Simulation summary

Pt_2 cluster on the clean RuAl(110) surface (without surface reaction) was studied in DFT (PBEsol) (remark: the same calculation in r2SCAN+rVV10 missed its lab check), where its energy of the heaped or upright form relative to the flat-lying form equals 2.99 eV.

a 4-atom Ta cluster on bare β-Si3N4(0001) (unreacted with the surface) was studied in r2SCAN+rVV10 (remark: this method missed its lab check; an atom lies within the surface; rests on an intact structure that is metastable against reacting with the surface; the surface is metastable, as it has a lower form), where its energy of the heaped or upright form relative to the flat-lying form equals -0.40 eV.

Within RPBE, Re5 cluster on Ta(110) (without surface reaction) (remark: the same calculation in r2SCAN+rVV10 missed its lab check) is found to have an energy of the heaped or upright form relative to the flat-lying form of 1.92 eV.

Within rev-vdW-DF2, a 4-atom Al cluster on bare rutile TiO2(110) (unreacted with the surface) (remark: the same calculation in r2SCAN+rVV10 missed its lab check; an atom lies within the surface; the lowest form lies wholly beneath the top layer; the two forms lie at unlike depths, so it's no preference of shape; depends on the slab's thickness) is found to have an energy of the heaped or upright form relative to the flat-lying form of 2.51 eV.

Within rev-vdW-DF2, a 4-atom Fe cluster on bare MgO(100) (unreacted with the surface) (remark: the same calculation in r2SCAN+rVV10 missed its lab check; a larger cell may hold a lower, longer shape) is found to have an energy of the heaped or upright form relative to the flat-lying form of -0.52 eV.

Within r2SCAN+rVV10, a 5-atom Pd cluster on bare RuO2(110) (unreacted with the surface) (remark: this method missed its lab check; the slab's magnetism may be an artefact) is found to have an energy of the heaped or upright form relative to the flat-lying form of -0.91 eV.

Bi_6 on unpassivated Ge(100) p(2×2) (buckled-dimer reconstruction) (without surface reaction) was studied in HSE06+D3(BJ)//r2SCAN+rVV10 (remark: the same calculation in r2SCAN+rVV10 missed its lab check; may include a change of the surface itself), where its energy of the heaped or upright form relative to the flat-lying form equals 0.38 eV.

a 4-atom Au cluster on TiN(111) terminated by a complete F layer at the positions of the next N layer (without surface reaction) was studied in DFT (PBEsol) (remark: the same calculation in r2SCAN+rVV10 missed its lab check; a larger cell may hold a lower, longer shape; rests on an intact structure that is metastable against reacting with the surface; an idealized termination), where its energy of the heaped or upright form relative to the flat-lying form equals -0.08 eV.

Zn3 cluster on Rh(111) (without surface reaction) was studied in r2SCAN+rVV10 (remark: this method missed its lab check; the slab's magnetism may be an artefact), where its energy of the heaped or upright form relative to the flat-lying form equals 1.49 eV.

Within r2SCAN+rVV10, Mg_4/ZnO(101̄0) (wurtzite, bare surface) (without surface reaction) (remark: this method missed its lab check; rests on an intact structure that is metastable against reacting with the surface; the flat form isn't level) is found to have an energy of the heaped or upright form relative to the flat-lying form of 0.17 eV.

Within DFT (PBEsol), Zn_3/SiO₂(101) (α-cristobalite, 2.4 OSiMe3 nm⁻², 2.4 OH nm⁻²) (without surface reaction) (remark: the same calculation in r2SCAN+rVV10 missed its lab check; may include a change of the surface itself; an atom lies within the surface; the flat form isn't level) is found to have an energy of the heaped or upright form relative to the flat-lying form of -0.18 eV.

the m-WO₃(001)-supported W_5 cluster (bare support) (without surface reaction) was studied in r2SCAN+rVV10 (remark: this method missed its lab check; an atom lies within the surface; may include a change of the surface itself; the flat form isn't level), where its energy of the heaped or upright form relative to the flat-lying form equals -1.75 eV.

Within r2SCAN+rVV10, a 4-atom palladium cluster supported on monolayer SnS₂ in the 1T phase (without surface reaction) (remark: this method missed its lab check; rests on an intact structure that is metastable against reacting with the surface; the flat form isn't level) is found to have an energy of the heaped or upright form relative to the flat-lying form of 1.22 eV.

Within HSE06+D3(BJ)//r2SCAN+rVV10, a supported 2-atom Ni cluster on hydroxylated m-HfO₂(1̄11) bearing 2.3 terminal and 2.3 bridging OH groups per square nanometre (without surface reaction) (remark: the same calculation in r2SCAN+rVV10 missed its lab check; the program warned about an electronic state; the heaped form may be barely stable, or a saddle) is found to have an energy of the heaped or upright form relative to the flat-lying form of 1.30 eV.

a cluster of 6 Ti atoms on a MoSe₂ monolayer (without surface reaction) was studied in HSE06+D3(BJ)//r2SCAN+rVV10 (remark: the same calculation in r2SCAN+rVV10 missed its lab check; rests on an intact structure that is metastable against reacting with the surface; the program warned about an electronic state), where its energy of the heaped or upright form relative to the flat-lying form equals -0.36 eV.

the clean Ta-terminated θ-TaN(0001) surface with an adsorbed Re_6 cluster (without surface reaction) was studied in RPBE (remark: the same calculation in r2SCAN+rVV10 missed its lab check; a larger cell may hold a lower, longer shape), where its energy of the heaped or upright form relative to the flat-lying form equals 1.27 eV.

Zn2 cluster on Ir(111) (without surface reaction) was studied in r2SCAN+rVV10 (remark: this method missed its lab check), where its energy of the heaped or upright form relative to the flat-lying form equals 1.33 eV.

Within rev-vdW-DF2, a cluster of 5 Re atoms on a MoTe₂ monolayer (without surface reaction) (remark: the same calculation in r2SCAN+rVV10 missed its lab check; rests on an intact structure that is metastable against reacting with the surface; the flat form isn't level) is found to have an energy of the heaped or upright form relative to the flat-lying form of -1.83 eV.

Within RPBE, a 5-atom Zn cluster on Co(0001) (unreacted with the surface) (remark: the same calculation in r2SCAN+rVV10 missed its lab check; a larger cell may hold a lower, longer shape) is found to have an energy of the heaped or upright form relative to the flat-lying form of 0.25 eV.

a 5-atom Fe cluster on bare GaN(10-10) (unreacted with the surface) was studied in rev-vdW-DF2 (remark: the same calculation in r2SCAN+rVV10 missed its lab check), where its energy of the heaped or upright form relative to the flat-lying form equals 0.67 eV.

Re4 cluster on Ti(0001) (without surface reaction) was studied in DFT (PBEsol) (remark: the same calculation in r2SCAN+rVV10 missed its lab check; the program warned about an electronic state; the slab's magnetism may be an artefact), where its energy of the heaped or upright form relative to the flat-lying form equals 2.11 eV.

Within RPBE, In5 cluster on Pt(111) (without surface reaction) (remark: the same calculation in r2SCAN+rVV10 missed its lab check; a larger cell may hold a lower, longer shape; the heaped form may be barely stable, or a saddle) is found to have an energy of the heaped or upright form relative to the flat-lying form of 1.07 eV.

Within r2SCAN+rVV10, the Sb_2 cluster on the bare CoSi₂(111) surface, Si-Co-Si trilayer termination (without surface reaction) (remark: this method missed its lab check) is found to have an energy of the heaped or upright form relative to the flat-lying form of 2.91 eV.

a 4-atom palladium cluster supported on monolayer PtSe₂ in the 1T phase (without surface reaction) was studied in DFT (PBEsol) (remark: the same calculation in r2SCAN+rVV10 missed its lab check), where its energy of the heaped or upright form relative to the flat-lying form equals 0.30 eV.